First-principles data

compound  symmetry  functional  mean atomic volume [Å³ per atom]
Li2NiH5  Imm2  DFT-PBEsol  8
CsInCl₄  #137  optB86b-vdW  37
CdAl₂Te₄  #121  r²SCAN+rVV10  32
BaP  #225  DFT-r2SCAN  36